Ta-doped Σ11 (113)[1-10] symmetric tilt grain boundary in fcc Cu, 1 solute atom per 0.85 nm²
functional: PBEsol
remark: the same calculation in r2SCAN missed its lab check
E_seg,min (from a bulk Cu substitutional site, negative if bound): -0.30 eV